{"compound": "CoSc7I12", "space_group": "R-3", "method": "r2SCAN meta-GGA", "net spin moment [μB/atom]": 0.0}